Li2PdIn (F-43m) / DFT (r2SCAN) / net moment: 0.00 μB/atom